First-principles data

Q: What does r2SCAN give for orthorhombic HfO2 (hafnia) [Pbca]?
A: The dominant Raman mode frequency is 509 cm-1, the Raman peak area percent (strongest line) is 15, the Raman efficiency of the strongest peak is 70 ×10⁻⁹ per cm per sr, the Raman scattering efficiency dS/dΩ summed over all modes is 480 ×10⁻⁹ per cm per sr and the mean optical dielectric constant is 4.56.
When HfO2 (phase not stated) is measured, the electronic permittivity is 4 (from refractive index squared).